Calculated properties

Ba3Ti2O7 (I4/mmm), (001) surface | DFT (r2SCAN) | surface energy γ: 0.4 J m-2
Fe2Ir (Cmcm), (010) surface | DFT (r2SCAN) | surface energy γ: 2.2 J m-2
HoMoB4 (Pbam), (010) surface | DFT (r2SCAN) | surface energy γ: 2.9 J m-2
Hf2Ta2Al3 (P6/mmm), (20-21) surface | DFT (r2SCAN) | surface energy γ: 2.3 J m-2
SrAl2SiO3N2 (P2_12_12_1), (001) surface | DFT (r2SCAN) | surface energy γ: 1.5 J m-2
Al2IrO6 (Pnnm), (100) surface | DFT (r2SCAN) | surface energy γ: 1.0 J m-2
Sn5Se6 (C2/m), (001) surface | r2SCAN+rVV10 | surface energy γ: 0.3 J m-2
Sr3CaRhO6 (R-3c), (21-31) surface | DFT (r2SCAN) | surface energy γ: 1.2 J m-2
PrRhGe3 (I4mm), (112) surface | DFT (r2SCAN) | surface energy γ: 1.0 J m-2
LaZn3As3 (Pnma), (100) surface | r2SCAN+rVV10 | surface energy γ: 0.6 J m-2
Ca4PdCu3 (Pmm2), (001) surface | DFT (r2SCAN) | surface energy γ: 0.5 J m-2
Mn2Pd3Sn (C2/m), (001) surface | DFT (r2SCAN) | surface energy γ: 1.3 J m-2
NiGaSn (F-43m), (100) surface, no spin | DFT (r2SCAN) | surface energy γ: 1.3 J m-2
Ta2V3B6 (Cmmm), (081) surface | DFT (r2SCAN) | surface energy γ: 3.3 J m-2
V3N2 (Pmn21), (120) surface | DFT (r2SCAN) | surface energy γ: 2.5 J m-2
Tm2NiSn6 (Cmmm), (130) surface, no spin | r2SCAN+rVV10 | surface energy γ: 1.1 J m-2
TiWN2 (P4/mmm), (210) surface | DFT (r2SCAN) (remark: perhaps lowered by a distortion) | surface energy γ: 1.2 J m-2
Sm3Mg2Al (P-3m1), (0001) surface | DFT (r2SCAN) | surface energy γ: 1.1 J m-2
Cd2Sn2As3P (C2), (100) surface | r2SCAN+rVV10 | surface energy γ: 0.8 J m-2
ZrSnF6 (P2/c), (011) surface | r2SCAN+rVV10 | surface energy γ: 0.5 J m-2
Ca4Al6O12S (I-43m), (110) surface | DFT (r2SCAN) (remark: may be polar) | surface energy γ: 1.5 J m-2
Ir3Zn2Si (Cmmm), (100) surface | DFT (r2SCAN) | surface energy γ: 2.0 J m-2
Ti8O13 (C2/m), (001) surface | DFT (r2SCAN) | surface energy γ: 0.9 J m-2
ordered ZnSe0.75S0.25 (R3m), (11-20) surface | DFT (r2SCAN) | surface energy γ: 0.4 J m-2